Simulation summary

a bilayer of H-WSeTe (Te-W-Se from the bottom) on H-WSeTe (Se-W-Te from the bottom) with its upper layer shifted 1/6 of the cell's long diagonal from AbA AbA stacking (sites lettered from the bottom, anions in capitals, AbA BcB is at 1/3) was studied in r²SCAN+rVV10 (remark: not checked against measurements), where its energy difference ΔE with respect to the AbA BcB stacking order equals 41.85 meV per unit cell, its vertical separation between the closest atomic planes of neighboring layers equals 4.018 Å and its out-of-plane potential difference (top minus bottom, in vacuum) equals -4.5 mV.
bilayer MoSSe at the midpoint between AbA/BcB and AbA/CaC stacking (bottom layer Se-Mo-S, top layer S-Mo-Se, read upward) (biaxial strain of -4%, stacking sequence read from the bottom up, capital letters denote anions) was studied in r²SCAN+rVV10 (remark: not checked against measurements), where its energy difference ΔE with respect to the AbA BcB stacking order equals 13.54 meV per unit cell and its vertical separation between the closest atomic planes of neighboring layers equals 3.234 Å.
a bilayer of WSSe (Se-W-S from the bottom) on WSSe (S-W-Se from the bottom) in AbA AbA stacking (biaxial strain of -2%, stacking sequence read from the bottom up, capital letters denote anions) was studied in r²SCAN+rVV10 (remark: not checked against measurements), where its energy difference ΔE with respect to the AbA BcB stacking order equals 58.29 meV per unit cell and its vertical separation between the closest atomic planes of neighboring layers equals 3.870 Å.